Simulation summary

CuNaSe (space group P4/nmm) / DFT-r2SCAN / hole mass (in the ab plane) 0.55 m_e / hole mass (along c) 2.8 m_e
MnGdKS₃ (space group Cmcm) / r2SCAN+rVV10 / hole mass (along b) 2.1 m_e / hole mass (along a) 4.1 m_e / hole mass (along c) 4.2 m_e
HgBaRb₂F₈ (space group P2/m) / DFT-r2SCAN / hole mass (along [10−1]) 5.9 m_e / hole mass (at 24° from [101]) 12 m_e
Tl3U2NpS6 (space group C2/m) / r2SCAN+rVV10 / hole mass (along b) 0.13 m_e / hole mass (along a) 2.5 m_e
V₃O₅F₃ (space group Cc) / r2SCAN+U / hole mass (at 10° from the normal to the bc plane) 1.9 m_e / hole mass (at 10° from c) 12 m_e
C₉H₁₆BNS (space group Cc) / r2SCAN+rVV10 / hole mass (at 7° from c) 8.4 m_e
Ca3Th2PuN6 (space group C2/m) / DFT-r2SCAN / hole mass (at 2° from a) 1.4 m_e / hole mass (along b) 2.7 m_e / hole mass (at 2° from the normal to the ab plane) 4.2 m_e
Na4TlY3O8 (space group R-3m) / DFT-r2SCAN / hole mass (in the ab plane) 1.9 m_e / hole mass (along c) 5.7 m_e